## TaMnFeSi in F4̄3m, No. 216
DFT (r2SCAN) results
volume: 12.2 Å³/atom

## SbTe₃ in R3̄m, No. 166
r2SCAN+rVV10 results
theoretical band gap: 0.00 eV